crystal & symmetry & system & method & remark & result \\
\hline
MnP-type platinum monogermanide & #62 & r2SCAN-relaxed structure, b < a < c & r2SCAN + Boltzmann transport with a constant relaxation time & this method missed its lab check on Hall coefficients for a constant mean free path; the mean Hall coefficient's sign depends on the scattering that is assumed & ordinary low-field Hall coefficient R_H for B ∥ a at 295 K (negative for electrons) 1.12 ×10⁻¹⁰ m³/C; low-field Hall coefficient R_0 for H ∥ b at T = 295 K -2.73 ×10⁻¹⁰ m³/C; ordinary Hall resistivity per unit field ρ_H/B at 295 K for weak B along c (negative for electron-like conduction) 3.01 ×10⁻¹⁰ m³/C; orientationally averaged weak-field ordinary Hall coefficient at 295 K 0.464 ×10⁻¹⁰ m³/C \\
cubic BAs & F-43m & N on As's site, with the pure elements as reservoirs & rev-vdW-DF2 with HSE06 band edges & not checked against measurements & defect formation energy E^f for a mid-gap Fermi level 0.93 eV; favored charge state for the Fermi level at the gap center 0.00 e \\
BaF2(111) & - & reaction BaI* + F* → Ba vacancy + BaFI(g) at a top Ba atom (originally bonded to 7 F), 1.48 nm² cell & ωB97M-V//r2SCAN+rVV10 & not checked against measurements & E_des of the etch product 6.12 eV \\
AlBr2 adsorbed on Mo(110) & - & - & rev-vdW-DF2 & some starts fell apart, so it may be short-lived & net QTAIM charge on the adsorbate 0.04 e; Δφ on adsorption at 1.12 nm² per adsorbate 0.05 eV; ω_max of the adsorbate (harmonic) 354 cm⁻¹ \\
RuAl & Pm-3m & cleavage on the (210) plane, cut between atomic planes 0.67 Å apart, with Ru outermost on one side and Al on the other & RPBE on rescaled r2SCAN geometries & not checked against measurements; may be of another magnetic state & relaxed cleavage energy (sum over both faces, 1×1 cell) 4.67 J/m2; unrelaxed work of separation (both surfaces combined) 4.90 J/m2; rigid-block cohesive strength estimated at the separation of maximum traction in r2SCAN 30.7 GPa \\
amorphous phase of InGaZnO4 (3 K/ps quench) & - & O atom (neighbours In at 2.05 Å (which has 5 O), In at 2.06 Å (4 O), In at 2.17 Å (5 O); 3.0 Å from the defect) at an O vacancy (charge +2; the missing O was bonded to 2 In, 1 Ga and 1 Zn; nearest metals In at 2.4 Å, In at 2.5 Å, Zn at 2.5 Å, Ga at 2.9 Å and Ga at 3.4 Å), broadened by 1 eV, energy scale aligned to the experimental peak of ZnO & r2SCAN with a full core hole & such values missed their lab check; a learned potential made the glass & X-ray absorption onset E_onset at the O K edge (0.25 Mb criterion) 530.76 eV; O K-edge XAS centroid (528–548 eV) 537.81 eV; location of the 1st of 2 maxima in the O K-edge absorption cross-section 533.0 eV; photon energy of O K-edge absorption peak 2 of 2 536.1 eV \\
wurtzite beryllia & #186 & interstitial ruthenium & r2SCAN with HSE06 band edges & a lower state may be missing; a further charge may be stable & lowest stable charge state -4 e \\
gas-phase addition reaction of MoOCl3 with HCl giving Mo(OH)Cl4 & - & - & PBE0-D3(BJ)//ωB97X-D3(BJ) & not checked against measurements & ΔH of reaction at 298 K -2.3 kJ mol⁻¹ \\